PBEsol ΔSCF on HSE06 geometries run on amorphous Al₂O₃ on an amorphous In₃GaZn₂O₈ substrate, Zn atom (bonded to 4 O at 1.90 to 2.12 Å; 4.5 Å from the defect's centre; 3.6 Å into the amorphous In3GaZn2O8 from the interface) at an O vacancy (charge 0; 1.1 Å into the amorphous In3GaZn2O8 from the interface) in a stack (remark: atoms' shifts narrowly missed their lab check; one small model of the interface; includes a wider rearrangement of the stack; atoms move off their sites) finished: Zn 2p core-level shift relative to the same atom in the defect-free structure = -0.07 eV, initial-state Zn 2p binding energy shift relative to the same atom in the defect-free structure = 0.04 eV, final-state (screening) contribution to the Zn 2p binding energy shift relative to the same atom in the defect-free structure = -0.11 eV
HSE06-D3(BJ)//r2SCAN+rVV10 run on clean (110) facet of In₀.₅Ga₀.₅As, etch step *AsH2 + *AsH → *As + AsH3(g) (AsH3 forming from AsH2 and a neighbouring AsH; once the site has reacted with 3 HCl), 1.46 nm² supercell (remark: not checked against measurements; other bonds change too; the alloy is an ordered stand-in; the initial surface may have a lower form; the product's form varies between like surfaces) finished: reaction energy ΔE with the products at infinite separation = 0.83 eV
RPBE//rev-vdW-DF2 run on reaction Ir(Me-amd)(CO)₂* → Ir(CH₃NC(CH₃)NCH₂)(CO)₂* + H* on Ir(111) precovered with 23.0 B per nm², 1.61 nm² cell, Me-amd: N,N'-dimethylacetamidinate (remark: the surface itself rearranges; the layer rearranges into a lower form than its reference; the search may have missed a lower arrangement of the layer) finished: transition-state energy referenced to the vapour-phase reactant = 0.29 eV
r2SCAN run on an O vacancy with added 2 H near the interface of HfO2 on Si(001), 1.1 Å into the amorphous HfO2 from interface 1, the upper (001) face of Si against HfO2 (remark: one site in one model; shallow levels aren't counted) finished: most stable defect charge state with the Fermi energy at the top of the silicon valence band = 2 e, most stable charge state for a Fermi level at the Si conduction-band edge = 0.00 e
ωB97M-V/SMD//B3LYP-D4 run on reaction H₂O + Hf(NH₂)₃(NHHf(NH₂)₃) → Hf(NH₂)₄ + Hf(OH)(NH₂)₃ in aqueous solution, 1 mol dm⁻³ in pure water, undissociated forms, no explicit solvent (remark: checked against only a few measurements) finished: ΔE_elec of reaction = -36.9 kJ/mol
HSE06-D3//r2SCAN+rVV10 run on ZrCl4 adsorbed on bare amorphous HfO2, coverage 0.84 per nm², reacted: split into ZrCl3 (on Hf and O) and Cl (on Hf), 1 Zr-Cl bond opened (remark: not checked against measurements; one small patch, and a learned potential made the glass; other products may be lower) finished: reactive adsorption energy E_ads vs. gas-phase adsorbate (more negative = stronger binding) = -4.28 eV
r2SCAN+rVV10//rev-vdW-DF2 run on SiH3SiHSiH3 adsorbed on Ni/Si-terminated NiSi(111) precovered with 1.3 iPr-amd per nm², 1.54 nm² cell, iPr-amd: N,N'-diisopropylacetamidinate (remark: the same calculation in rev-vdW-DF2 missed its lab check on clean surfaces; an adsorbed state may be short-lived; the clean surface's cell may differ in width) finished: adsorption energy relative to that on the clean surface (positive = destabilized) = 0.15 eV
HSE06 + one-dimensional multiphonon theory run on α-Al2O3 [R-3c], Li on Al's site, net spin 0 μB at charge 0 and 1 μB at charge -1 (remark: one vibration describes it poorly; from an extrapolated curve; other routes probably dominate; such values missed their lab check badly, and real capture can be far faster) finished: hole trapping cross-section at 300 K, direct multiphonon mechanism, trap charge -1 before capture = 3.9e-19 cm², hole trapping cross-section at 450 K, direct multiphonon mechanism, trap charge -1 before capture = 5.6e-17 cm², direct multiphonon rate coefficient for hole capture at T = 300 K into the defect with initial charge q = -1 = 3.1e-12 cm³/s, thermal activation energy of σp near 300 K, hole capture by the defect in charge state -1 = 0.39 eV